Relaxed structures from a DFT study of Ge on Si's site at the Si core of the basal 30° Shockley partial in SiC (P63mc)

They can include metastable forms and reference structures, such as a clean host or a free molecule. Learned potentials proposed many of the starting structures, and made any amorphous part.

The defect in the dipole's cell (C448GeSi447, charge +1, net moment 1 μB), relaxed in r2SCAN:
896
Lattice="19.1785 -20.1684 -0.681 18.2296 20.1684 0.7312 0 0 12.3107" pbc="T T T"
C 20.702 -0.313 0.016
Si 11.869 0.265 0.048
Si 17.145 0.311 0.035
Si 20.813 -2.202 0.138
C 15.396 -0.331 0.09
C 17.27 -17.958 0.185
Si 20.837 -17.333 0.192
C 20.888 -15.443 0.246
C 20.896 -5.355 0.244
Si 19.103 -4.731 0.231
C 19.051 -2.835 0.161
C 24.432 -2.801 0.192
Si 15.491 -2.219 0.195
Si 26.207 -2.144 0.207
C 15.553 -15.434 0.281
Si 19.115 -14.809 0.257
C 19.141 -12.914 0.289
C 24.502 -12.928 0.313
Si 15.587 -12.286 0.323
Si 20.926 -12.291 0.29
C 15.593 -10.403 0.324
C 20.932 -10.399 0.302
Si 17.37 -9.772 0.302
Si 22.714 -9.765 0.323
C 17.362 -7.879 0.285
C 22.706 -7.863 0.318
Si 15.583 -7.26 0.299
Si 20.918 -7.247 0.285
C 15.563 -5.376 0.273
Si 13.782 -4.756 0.312
Si 24.472 -4.701 0.282
C 13.742 -2.863 0.277
Si 10.25 -2.318 0.337
C 13.806 -12.903 0.362
C 10.258 -10.389 0.427
C 26.288 -10.405 0.384
Si 12.038 -9.772 0.375
Si 28.071 -9.772 0.45
C 12.034 -7.892 0.356
Si 10.253 -7.284 0.417
Si 26.285 -7.217 0.393
C 10.25 -5.413 0.422
C 26.28 -5.301 0.361
C 28.067 -7.857 0.475
Si 8.479 -4.784 0.495
Si 29.898 -4.707 0.537
C 8.487 -2.906 0.535
C 31.674 -5.353 0.592
C 29.943 -2.807 0.592
Si 4.998 -2.222 0.649
Si 8.667 0.247 0.591
C 3.22 -2.845 0.663
Si 31.759 -2.196 0.68
C 5.073 -0.328 0.747
C 31.892 -0.299 0.819
Si 3.326 0.312 0.774
Si 35.424 0.321 0.829
Si 30.165 0.346 0.891
C 3.425 2.202 0.871
Si 7.051 2.786 0.937
C 8.848 2.114 0.989
C 30.202 2.244 1.018
Si 33.744 2.847 0.954
C 7.09 4.684 0.995
Si 5.304 5.337 0.963
Si 7.112 7.858 1.04
Si 28.487 2.992 1.137
Si 10.698 5.295 1.122
Si 32.021 5.378 1.065
C 10.691 7.21 1.123
C 28.493 4.839 1.158
Si 26.709 5.429 1.242
C 26.708 7.301 1.233
Si 12.473 7.851 1.205
Si 28.488 7.909 1.172
C 12.465 9.752 1.215
Si 24.926 10.402 1.228
C 24.929 12.281 1.223
Si 12.474 12.919 1.245
C 24.998 2.25 1.326
C 12.498 4.683 1.259
C 23.182 4.753 1.327
Si 16.077 5.349 1.329
Si 21.402 5.374 1.346
C 16.053 7.245 1.284
C 21.384 7.265 1.311
Si 17.828 7.876 1.305
Si 23.152 7.9 1.286
C 17.818 9.765 1.292
C 23.149 9.778 1.266
Si 14.249 10.387 1.261
Si 19.597 10.399 1.292
C 14.254 12.289 1.28
C 19.604 12.292 1.299
Si 17.828 12.914 1.307
Si 23.159 12.91 1.269
C 17.853 14.804 1.336
C 23.174 14.792 1.3
Si 16.082 15.436 1.334
Si 21.41 15.431 1.335
C 14.342 2.189 1.424
C 19.707 2.215 1.434
Si 12.524 2.785 1.355
Si 17.917 2.837 1.431
Si 23.22 2.867 1.379
C 17.866 4.725 1.361
C 16.132 17.333 1.393
Si 17.924 17.963 1.412
C 23.331 -0.301 1.533
Si 19.805 0.32 1.542
Si 25.052 0.349 1.452
C 18.002 19.858 1.489
C 18.06 -0.322 1.58
Si 14.452 0.298 1.602
C 19.931 -17.96 1.716
Si 18.169 -17.329 1.734
C 16.394 -2.847 1.734
C 21.727 -2.826 1.699
Si 18.149 -2.211 1.689
Si 23.494 -2.188 1.695
C 12.664 -0.352 1.695
C 18.216 -15.44 1.789
Si 16.449 -14.804 1.82
Si 21.794 -14.816 1.795
C 21.819 -12.917 1.827
Si 18.253 -12.29 1.833
Si 23.607 -12.296 1.849
C 18.26 -10.402 1.839
Si 20.039 -9.769 1.838
C 14.695 -7.881 1.847
C 20.031 -7.873 1.825
Si 18.248 -7.254 1.817
C 18.226 -5.365 1.782
C 23.58 -5.339 1.821
Si 16.441 -4.74 1.794
Si 21.779 -4.722 1.778
C 27.209 -2.719 1.823
Si 12.828 -2.234 1.808
C 16.471 -12.913 1.852
Si 12.926 -12.271 1.912
C 12.928 -10.397 1.906
C 23.61 -10.398 1.868
Si 14.704 -9.77 1.866
Si 25.394 -9.764 1.913
C 25.388 -7.85 1.92
Si 12.914 -7.265 1.883
Si 23.596 -7.235 1.861
C 12.895 -5.379 1.867
Si 11.114 -4.758 1.944
Si 27.192 -4.66 1.905
Si 9.365 -9.772 1.975
C 9.363 -7.898 1.962
Si 7.589 -7.275 2.022
Si 28.966 -7.23 2.031
C 7.598 -5.4 2.045
C 28.977 -5.32 2.047
C 11.068 -2.832 1.951
Si 5.839 -4.75 2.104
Si 7.665 -2.259 2.116
Si 29.066 -2.178 2.137
Si 32.584 -4.727 2.155
C 5.876 -2.856 2.162
C 32.633 -2.827 2.219
Si 2.349 -2.209 2.213
C 7.826 -0.368 2.194
Si 34.436 -2.203 2.26
C 2.419 -0.314 2.29
Si 0.668 0.318 2.311
Si 6.026 0.287 2.276
Ge 27.639 0.54 2.347
C 29.345 -0.325 2.435
C 34.526 -0.307 2.357
Si 32.774 0.329 2.39
C 6.126 2.174 2.443
Si 4.345 2.819 2.427
C 32.848 2.218 2.488
C 4.395 4.712 2.485
Si 9.781 2.726 2.619
Si 31.101 2.866 2.557
C 9.792 4.645 2.625
C 31.126 4.751 2.61
Si 8.001 5.308 2.558
C 8.008 7.22 2.584
C 27.621 2.432 2.706
Si 29.374 5.426 2.692
C 29.377 7.299 2.704
Si 9.793 7.847 2.652
C 9.788 9.754 2.678
Si 11.57 10.389 2.744
Si 25.846 2.937 2.829
C 25.823 4.802 2.802
Si 13.395 5.328 2.8
Si 24.05 5.405 2.848
C 13.376 7.23 2.76
C 24.042 7.286 2.823
Si 15.155 7.864 2.811
Si 20.493 7.886 2.847
Si 25.816 7.908 2.779
C 15.145 9.758 2.806
C 20.486 9.77 2.83
C 25.816 9.779 2.759
Si 16.926 10.393 2.828
Si 22.262 10.404 2.81
C 11.57 12.298 2.77
C 16.932 12.29 2.841
C 22.268 12.291 2.811
Si 15.154 12.913 2.828
Si 20.496 12.915 2.838
C 11.607 2.135 2.897
C 22.358 2.229 2.938
C 15.192 4.713 2.869
C 20.528 4.736 2.897
Si 18.744 5.361 2.892
C 18.722 7.255 2.851
C 15.179 14.806 2.858
C 20.517 14.801 2.868
Si 18.75 15.435 2.885
C 18.795 17.329 2.941
C 25.996 -0.278 3.015
C 17.039 2.205 2.979
Si 15.239 2.823 2.952
Si 20.575 2.848 2.958
C 15.405 -0.335 3.134
C 20.703 -0.313 3.103
Si 17.149 0.31 3.093
Si 22.445 0.336 3.057
C 19.051 -2.835 3.243
Si 20.813 -2.202 3.218
C 17.272 -17.958 3.264
Si 20.838 -17.334 3.267
C 20.888 -15.443 3.323
Si 19.116 -14.809 3.334
C 15.563 -5.376 3.347
C 20.896 -5.355 3.324
Si 19.103 -4.73 3.31
C 13.743 -2.867 3.334
C 24.44 -2.799 3.267
Si 15.492 -2.223 3.26
Si 26.223 -2.138 3.287
Si 11.792 0.254 3.296
C 15.554 -15.435 3.358
C 13.807 -12.903 3.44
C 19.141 -12.914 3.366
C 24.5 -12.925 3.39
Si 15.587 -12.287 3.399
Si 20.927 -12.291 3.367
C 15.593 -10.404 3.399
C 20.932 -10.399 3.38
Si 17.37 -9.772 3.379
Si 22.714 -9.766 3.401
C 12.034 -7.892 3.433
C 17.363 -7.88 3.361
C 22.705 -7.864 3.396
Si 15.583 -7.261 3.376
Si 20.918 -7.247 3.363
C 26.282 -5.302 3.435
Si 13.783 -4.758 3.385
Si 24.474 -4.7 3.358
C 10.257 -10.388 3.506
C 26.288 -10.405 3.461
Si 12.038 -9.772 3.451
Si 28.071 -9.772 3.527
Si 10.253 -7.285 3.486
Si 26.285 -7.218 3.468
C 10.248 -5.416 3.492
C 28.067 -7.858 3.552
Si 8.476 -4.79 3.584
Si 29.898 -4.713 3.622
C 8.474 -2.917 3.645
Si 10.229 -2.316 3.598
C 31.675 -5.355 3.671
C 3.22 -2.844 3.735
C 29.942 -2.816 3.688
Si 5 -2.221 3.718
Si 31.757 -2.194 3.768
C 5.082 -0.327 3.79
Si 3.33 0.311 3.831
Si 8.594 0.262 3.84
C 31.88 -0.297 3.926
Si 35.427 0.32 3.91
C 3.428 2.201 3.945
Si 30.139 0.352 3.979
Si 7.037 2.802 4.021
Si 33.746 2.847 4.032
Si 5.3 5.342 4.041
C 8.813 2.138 4.085
C 30.213 2.238 4.102
C 7.082 4.694 4.074
Si 32.023 5.378 4.143
Si 7.112 7.857 4.117
C 10.219 -0.507 4.16
Si 28.495 2.948 4.222
C 28.49 4.812 4.25
Si 10.7 5.295 4.196
C 10.691 7.21 4.199
C 12.504 4.687 4.33
Si 26.712 5.422 4.321
C 26.71 7.297 4.312
Si 12.473 7.85 4.283
Si 28.488 7.911 4.252
C 12.465 9.752 4.292
C 23.15 9.778 4.344
Si 14.25 10.387 4.338
Si 24.926 10.402 4.305
C 24.929 12.282 4.3
Si 12.474 12.917 4.323
Si 23.159 12.91 4.345
C 25.002 2.265 4.399
Si 12.537 2.795 4.426
C 17.865 4.724 4.439
C 23.182 4.755 4.404
Si 16.075 5.348 4.407
Si 21.402 5.375 4.423
C 16.052 7.244 4.362
C 21.384 7.265 4.389
Si 17.827 7.875 4.383
Si 23.152 7.9 4.363
C 17.818 9.764 4.37
Si 19.596 10.399 4.37
C 14.254 12.289 4.357
C 19.604 12.292 4.377
Si 17.828 12.914 4.385
C 17.853 14.804 4.415
C 23.174 14.792 4.373
Si 16.083 15.436 4.413
Si 21.411 15.431 4.41
Si 25.102 0.38 4.517
C 14.358 2.191 4.496
C 19.704 2.214 4.512
Si 17.914 2.835 4.509
Si 23.22 2.87 4.454
C 16.133 17.332 4.472
Si 17.925 17.962 4.491
C 23.369 -0.292 4.612
Si 19.796 0.32 4.622
C 18.004 19.858 4.57
C 18.043 -0.321 4.66
Si 14.537 0.297 4.665
C 19.935 -17.961 4.794
Si 18.171 -17.33 4.812
C 16.384 -2.843 4.813
C 21.735 -2.821 4.776
Si 18.142 -2.21 4.768
Si 23.505 -2.183 4.769
C 12.848 -0.367 4.752
C 18.217 -15.44 4.867
Si 16.45 -14.804 4.898
Si 21.791 -14.812 4.873
C 16.471 -12.912 4.93
C 21.818 -12.915 4.905
Si 18.253 -12.29 4.91
Si 23.607 -12.296 4.928
C 18.26 -10.402 4.917
C 23.61 -10.398 4.947
Si 14.709 -9.776 4.944
Si 20.039 -9.769 4.916
C 14.706 -7.893 4.925
C 20.03 -7.873 4.903
Si 18.246 -7.253 4.895
Si 23.597 -7.235 4.939
C 12.928 -5.419 4.945
C 18.222 -5.364 4.86
C 23.582 -5.338 4.898
Si 16.436 -4.738 4.872
Si 21.782 -4.72 4.855
C 27.196 -2.735 4.903
Si 12.874 -2.261 4.882
Si 12.927 -12.271 4.99
C 12.929 -10.396 4.983
Si 25.394 -9.764 4.991
C 9.365 -7.89 5.04
C 25.388 -7.85 4.997
Si 12.931 -7.285 4.961
Si 11.154 -4.837 5.018
Si 27.188 -4.669 4.983
C 11.168 -3.008 5.02
Si 9.366 -9.768 5.053
Si 7.588 -7.276 5.101
Si 28.966 -7.233 5.11
C 7.59 -5.405 5.125
C 28.973 -5.326 5.127
Si 5.829 -4.755 5.182
Si 32.586 -4.729 5.232
C 5.843 -2.87 5.241
Si 7.602 -2.251 5.198
Si 29.025 -2.17 5.207
C 32.638 -2.831 5.298
Si 2.356 -2.209 5.291
Si 34.438 -2.204 5.338
C 7.615 -0.358 5.295
C 2.439 -0.314 5.367
C 34.531 -0.308 5.437
Si 0.677 0.317 5.389
Si 5.929 0.303 5.367
C 29.173 -0.271 5.481
Si 32.785 0.331 5.464
C 6.101 2.188 5.523
Si 4.334 2.831 5.507
C 32.853 2.22 5.568
Si 31.108 2.869 5.632
C 4.388 4.72 5.564
Si 8.003 5.308 5.635
Si 9.8 2.739 5.686
C 9.797 4.652 5.702
C 31.129 4.752 5.688
C 8.009 7.221 5.662
Si 9.794 7.846 5.729
C 27.598 2.362 5.781
Si 29.377 5.427 5.765
C 13.375 7.228 5.839
C 29.379 7.298 5.78
C 9.788 9.753 5.756
C 25.817 9.78 5.837
Si 11.57 10.388 5.822
C 11.57 12.298 5.847
C 10.245 -0.516 5.899
Si 25.831 2.934 5.909
C 15.19 4.712 5.949
C 25.825 4.796 5.881
Si 13.393 5.324 5.881
Si 24.049 5.404 5.926
C 18.722 7.255 5.929
C 24.043 7.284 5.9
Si 15.154 7.864 5.889
Si 20.493 7.886 5.925
Si 25.818 7.908 5.856
C 15.144 9.757 5.884
C 20.486 9.771 5.908
Si 16.926 10.393 5.906
Si 22.262 10.404 5.888
C 16.932 12.29 5.919
C 22.269 12.292 5.888
Si 15.154 12.912 5.906
Si 20.496 12.915 5.916
C 15.18 14.805 5.936
C 20.519 14.802 5.946
Si 27.617 0.551 5.99
C 11.638 2.154 5.956
C 22.36 2.23 6.014
Si 15.235 2.822 6.033
Si 20.575 2.848 6.035
C 20.528 4.736 5.974
Si 18.744 5.361 5.969
Si 18.751 15.435 5.963
C 18.799 17.33 6.02
C 25.991 -0.277 6.099
Si 22.453 0.337 6.128
C 17.036 2.205 6.06
C 15.396 -0.33 6.245
C 20.709 -0.312 6.175
Si 11.868 0.265 6.203
Si 17.144 0.311 6.19
C 17.272 -17.958 6.342
Si 20.837 -17.333 6.347
C 19.053 -2.834 6.317
C 24.438 -2.798 6.347
Si 20.816 -2.201 6.294
C 15.554 -15.434 6.437
C 20.888 -15.443 6.402
Si 19.116 -14.809 6.412
C 19.142 -12.914 6.444
Si 20.927 -12.291 6.445
C 17.362 -7.879 6.44
Si 20.918 -7.246 6.44
C 15.563 -5.376 6.428
C 20.897 -5.354 6.4
Si 19.104 -4.73 6.387
Si 24.473 -4.702 6.436
C 13.742 -2.863 6.432
Si 15.491 -2.219 6.351
Si 26.218 -2.157 6.37
C 13.807 -12.903 6.518
C 24.502 -12.928 6.468
Si 15.588 -12.286 6.478
C 15.593 -10.404 6.479
C 20.932 -10.399 6.458
C 26.288 -10.405 6.539
Si 12.037 -9.772 6.531
Si 17.37 -9.772 6.457
Si 22.714 -9.765 6.479
C 12.033 -7.892 6.512
C 22.706 -7.863 6.474
Si 15.583 -7.261 6.454
Si 26.284 -7.219 6.547
C 26.281 -5.304 6.515
Si 13.782 -4.756 6.468
Si 10.25 -2.318 6.492
C 10.257 -10.39 6.583
Si 28.071 -9.773 6.605
C 28.067 -7.859 6.631
Si 10.253 -7.284 6.573
C 10.25 -5.413 6.577
C 31.672 -5.352 6.748
Si 8.479 -4.784 6.651
Si 29.895 -4.708 6.693
C 8.486 -2.906 6.69
C 29.936 -2.803 6.75
Si 8.667 0.247 6.746
C 3.22 -2.845 6.819
Si 4.999 -2.222 6.804
Si 31.755 -2.198 6.837
C 5.074 -0.328 6.902
Si 3.326 0.312 6.93
C 31.873 -0.299 6.981
Si 35.426 0.321 6.988
Si 30.149 0.357 7.043
C 3.426 2.202 7.026
C 8.848 2.114 7.144
Si 7.051 2.786 7.092
Si 33.746 2.848 7.111
Si 5.304 5.337 7.118
C 30.208 2.244 7.174
C 7.09 4.684 7.15
Si 32.023 5.378 7.221
Si 7.112 7.858 7.195
Si 28.494 2.97 7.298
C 28.488 4.819 7.319
Si 10.698 5.295 7.277
C 10.691 7.21 7.278
Si 28.488 7.909 7.328
C 12.498 4.683 7.414
Si 26.709 5.424 7.4
C 16.053 7.245 7.439
C 26.709 7.297 7.389
Si 12.473 7.851 7.361
Si 23.153 7.899 7.441
C 12.465 9.752 7.37
C 17.818 9.765 7.448
C 23.15 9.777 7.422
Si 14.249 10.387 7.416
Si 19.596 10.399 7.448
Si 24.926 10.401 7.384
C 14.253 12.29 7.435
C 24.929 12.281 7.378
Si 12.473 12.918 7.401
Si 23.159 12.909 7.425
C 24.995 2.258 7.48
Si 12.524 2.785 7.51
Si 23.214 2.871 7.534
C 17.866 4.726 7.516
C 23.182 4.754 7.481
Si 16.076 5.349 7.484
Si 21.401 5.375 7.501
C 21.384 7.265 7.466
Si 17.828 7.876 7.46
C 19.604 12.292 7.454
Si 17.828 12.914 7.462
C 17.853 14.804 7.492
C 23.174 14.792 7.455
Si 16.083 15.436 7.49
Si 21.411 15.431 7.491
Si 25.07 0.37 7.615
C 14.341 2.189 7.58
C 19.706 2.215 7.588
Si 17.916 2.837 7.586
C 16.133 17.332 7.551
Si 17.925 17.962 7.569
C 18.004 19.858 7.647
C 18.059 -0.322 7.734
C 23.352 -0.298 7.694
Si 19.804 0.321 7.696
Si 18.149 -2.211 7.844
Si 14.451 0.298 7.758
C 19.932 -17.96 7.872
Si 18.171 -17.328 7.89
C 18.217 -15.439 7.945
C 18.226 -5.365 7.937
Si 16.441 -4.74 7.949
Si 21.781 -4.72 7.933
C 16.394 -2.847 7.889
C 21.732 -2.822 7.855
Si 23.501 -2.186 7.852
C 12.663 -0.352 7.851
Si 16.45 -14.803 7.976
Si 21.794 -14.816 7.95
C 16.472 -12.913 8.008
C 21.819 -12.917 7.982
Si 18.254 -12.289 7.988
Si 23.607 -12.296 8.005
C 18.26 -10.402 7.994
C 23.61 -10.398 8.024
Si 14.703 -9.77 8.021
Si 20.039 -9.769 7.993
C 14.695 -7.881 8.002
C 20.031 -7.872 7.981
Si 12.914 -7.265 8.039
Si 18.248 -7.253 7.972
Si 23.597 -7.234 8.017
C 12.894 -5.379 8.023
C 23.582 -5.335 7.977
C 27.201 -2.731 7.98
Si 12.828 -2.234 7.963
Si 12.926 -12.273 8.067
C 12.928 -10.398 8.061
Si 9.364 -9.772 8.13
Si 25.394 -9.764 8.069
C 9.362 -7.898 8.117
C 25.388 -7.85 8.076
Si 11.114 -4.757 8.099
Si 27.189 -4.669 8.062
C 11.067 -2.832 8.106
Si 7.589 -7.275 8.177
Si 28.966 -7.231 8.187
C 7.598 -5.4 8.2
C 28.975 -5.32 8.203
Si 5.839 -4.749 8.259
Si 32.583 -4.726 8.31
C 5.876 -2.856 8.317
Si 7.665 -2.259 8.272
Si 29.038 -2.178 8.284
C 7.827 -0.367 8.35
C 32.631 -2.826 8.375
Si 2.349 -2.209 8.368
Si 34.434 -2.203 8.415
C 2.421 -0.314 8.446
Si 6.026 0.287 8.431
C 34.519 -0.307 8.513
Si 0.67 0.318 8.467
Si 32.765 0.331 8.545
C 29.229 -0.288 8.561
Si 27.61 0.549 8.644
C 6.126 2.174 8.598
C 32.847 2.219 8.644
Si 4.345 2.819 8.583
C 4.395 4.712 8.641
Si 31.102 2.868 8.716
Si 8.001 5.308 8.713
C 8.008 7.22 8.739
Si 9.781 2.726 8.774
C 9.792 4.645 8.78
C 31.126 4.752 8.766
Si 29.373 5.421 8.848
Si 9.793 7.846 8.807
C 9.788 9.753 8.834
C 27.608 2.359 8.855
C 13.376 7.23 8.915
C 29.377 7.295 8.857
Si 25.817 7.907 8.934
C 25.816 9.778 8.914
Si 11.57 10.389 8.9
C 11.57 12.299 8.925
Si 25.835 2.929 8.991
C 15.192 4.713 9.024
C 25.826 4.793 8.958
Si 13.395 5.328 8.955
Si 18.744 5.361 9.048
Si 24.05 5.402 9.005
C 18.721 7.255 9.006
C 24.043 7.283 8.978
Si 15.154 7.865 8.966
Si 20.493 7.886 9.003
C 15.144 9.758 8.961
C 20.486 9.77 8.985
Si 16.926 10.393 8.984
Si 22.262 10.404 8.965
C 16.932 12.29 8.996
C 22.268 12.291 8.966
Si 15.153 12.913 8.984
Si 20.496 12.915 8.994
C 15.178 14.807 9.014
C 20.517 14.801 9.024
Si 18.75 15.435 9.04
C 11.607 2.135 9.052
C 17.038 2.205 9.134
C 22.355 2.23 9.092
Si 15.238 2.823 9.107
Si 20.572 2.849 9.113
C 20.527 4.736 9.052
C 18.796 17.329 9.097
C 26.048 -0.255 9.177
Si 17.148 0.31 9.247
Si 22.442 0.336 9.212
C 15.404 -0.335 9.289
C 20.7 -0.312 9.253
C 17.271 -17.957 9.418
Si 20.838 -17.333 9.423
C 19.051 -2.835 9.397
C 24.447 -2.79 9.425
Si 15.491 -2.223 9.415
Si 20.813 -2.201 9.373
C 15.554 -15.434 9.513
C 20.889 -15.443 9.479
Si 19.116 -14.809 9.489
C 19.142 -12.914 9.522
C 24.5 -12.925 9.546
Si 20.927 -12.291 9.523
C 20.932 -10.399 9.535
Si 17.37 -9.772 9.534
C 17.362 -7.88 9.516
Si 15.583 -7.261 9.532
Si 20.918 -7.246 9.518
C 15.563 -5.376 9.502
C 20.896 -5.354 9.479
Si 13.783 -4.758 9.54
Si 19.103 -4.73 9.465
Si 24.477 -4.697 9.515
C 13.743 -2.867 9.489
Si 26.232 -2.14 9.452
Si 11.792 0.254 9.451
C 13.807 -12.903 9.595
Si 15.588 -12.286 9.554
C 15.593 -10.403 9.554
C 26.288 -10.405 9.617
Si 12.037 -9.772 9.606
Si 22.714 -9.766 9.557
C 12.034 -7.892 9.589
C 22.706 -7.863 9.552
Si 10.253 -7.285 9.641
Si 26.285 -7.218 9.625
C 10.248 -5.416 9.647
C 26.282 -5.303 9.593
C 10.257 -10.388 9.66
Si 28.071 -9.772 9.683
C 28.067 -7.858 9.708
Si 8.476 -4.79 9.739
C 31.671 -5.35 9.825
Si 29.893 -4.704 9.775
C 8.475 -2.917 9.801
C 29.93 -2.798 9.835
Si 10.229 -2.316 9.753
C 3.22 -2.845 9.89
Si 5 -2.221 9.873
Si 31.748 -2.192 9.919
C 5.083 -0.327 9.946
Si 3.33 0.311 9.987
Si 8.594 0.262 9.996
C 31.847 -0.294 10.067
Si 35.426 0.321 10.062
Si 30.103 0.364 10.148
C 3.428 2.201 10.101
C 8.813 2.138 10.24
Si 7.037 2.802 10.177
Si 33.745 2.848 10.187
C 7.082 4.694 10.229
Si 5.301 5.342 10.196
C 10.219 -0.507 10.316
C 30.202 2.245 10.254
Si 32.023 5.378 10.298
Si 7.112 7.858 10.273
Si 28.478 2.938 10.388
C 28.484 4.804 10.397
Si 10.7 5.295 10.351
C 10.691 7.21 10.355
Si 12.473 7.85 10.438
Si 28.487 7.911 10.405
C 12.465 9.752 10.448
C 12.504 4.687 10.485
Si 26.709 5.421 10.479
C 16.052 7.244 10.517
C 21.384 7.265 10.544
C 26.709 7.296 10.467
Si 17.827 7.876 10.538
Si 23.152 7.899 10.519
C 17.818 9.765 10.525
C 23.15 9.777 10.499
Si 14.249 10.388 10.494
Si 19.596 10.399 10.525
Si 24.926 10.402 10.46
C 14.253 12.29 10.513
C 19.604 12.292 10.532
C 24.929 12.282 10.455
Si 12.473 12.92 10.478
Si 17.828 12.914 10.54
Si 23.159 12.91 10.5
C 23.174 14.792 10.528
C 24.994 2.261 10.554
Si 12.537 2.795 10.581
Si 23.216 2.87 10.61
C 17.864 4.724 10.594
C 23.181 4.755 10.559
Si 16.075 5.348 10.562
Si 21.401 5.375 10.578
C 17.853 14.804 10.57
Si 16.083 15.436 10.568
Si 21.411 15.431 10.566
C 16.133 17.332 10.626
Si 17.925 17.963 10.645
Si 25.092 0.372 10.68
C 14.358 2.191 10.652
C 19.704 2.215 10.667
Si 17.913 2.835 10.664
C 18.003 19.858 10.724
C 18.041 -0.321 10.814
C 23.356 -0.291 10.754
Si 14.537 0.297 10.82
Si 19.793 0.319 10.774
C 19.934 -17.961 10.949
C 21.733 -2.822 10.93
Si 18.141 -2.21 10.922
Si 23.501 -2.179 10.926
C 12.848 -0.367 10.907
Si 18.171 -17.329 10.967
C 18.217 -15.44 11.023
Si 21.791 -14.812 11.029
C 18.222 -5.365 11.015
Si 16.436 -4.738 11.027
Si 21.782 -4.72 11.01
C 16.383 -2.843 10.968
Si 12.874 -2.261 11.037
Si 16.449 -14.804 11.053
C 16.471 -12.912 11.085
C 21.818 -12.914 11.06
Si 12.926 -12.27 11.144
Si 18.253 -12.289 11.066
Si 23.607 -12.296 11.083
C 12.929 -10.395 11.138
C 18.26 -10.402 11.072
C 23.61 -10.398 11.102
Si 14.709 -9.776 11.099
Si 20.039 -9.769 11.071
Si 25.394 -9.764 11.147
C 14.706 -7.893 11.08
C 20.029 -7.873 11.058
Si 12.931 -7.285 11.116
Si 18.246 -7.253 11.05
Si 23.597 -7.234 11.094
C 12.928 -5.419 11.1
C 23.582 -5.336 11.052
Si 27.188 -4.667 11.14
C 27.196 -2.735 11.059
Si 9.366 -9.768 11.208
C 9.365 -7.89 11.196
C 25.388 -7.849 11.154
Si 11.154 -4.837 11.173
C 11.168 -3.008 11.176
Si 7.588 -7.276 11.256
Si 28.966 -7.231 11.264
C 7.59 -5.405 11.28
C 28.974 -5.323 11.28
Si 5.829 -4.756 11.338
Si 32.585 -4.727 11.386
C 5.844 -2.87 11.397
C 32.636 -2.828 11.448
Si 7.602 -2.251 11.353
Si 2.356 -2.209 11.446
Si 29.022 -2.157 11.371
Si 34.436 -2.203 11.49
C 7.615 -0.358 11.45
C 2.438 -0.314 11.522
Si 0.677 0.317 11.543
Si 5.929 0.303 11.522
C 29.159 -0.263 11.65
C 34.526 -0.307 11.583
Si 32.778 0.333 11.612
C 6.101 2.188 11.679
C 32.848 2.221 11.719
Si 4.335 2.831 11.663
C 4.388 4.72 11.719
Si 9.8 2.739 11.842
Si 31.101 2.869 11.791
C 31.127 4.753 11.841
Si 8.003 5.309 11.79
C 8.009 7.221 11.817
C 27.59 2.374 11.933
C 9.797 4.652 11.857
Si 29.375 5.429 11.915
C 29.378 7.3 11.93
Si 9.794 7.846 11.885
C 9.788 9.753 11.911
C 25.821 4.798 12.037
Si 13.393 5.324 12.036
C 13.375 7.228 11.994
Si 15.154 7.864 12.044
Si 25.816 7.909 12.011
C 15.144 9.758 12.039
C 25.816 9.781 11.991
Si 11.57 10.389 11.977
Si 22.262 10.404 12.043
C 11.57 12.299 12.003
C 22.269 12.292 12.044
C 10.245 -0.516 12.055
C 11.638 2.154 12.112
Si 25.833 2.932 12.064
C 15.19 4.712 12.105
C 20.528 4.736 12.129
Si 18.744 5.361 12.125
Si 24.048 5.404 12.082
C 18.722 7.255 12.084
C 24.042 7.285 12.056
Si 20.493 7.886 12.08
C 20.486 9.771 12.063
Si 16.926 10.393 12.061
C 16.932 12.29 12.074
Si 15.154 12.913 12.061
Si 20.496 12.915 12.071
C 15.179 14.806 12.091
C 20.518 14.802 12.101
Si 18.751 15.436 12.118
C 25.948 -0.284 12.218
C 17.036 2.205 12.216
C 22.359 2.229 12.17
Si 15.235 2.822 12.188
Si 20.575 2.848 12.19
C 18.798 17.331 12.174
Si 22.445 0.335 12.279
Si 27.59 0.554 12.26
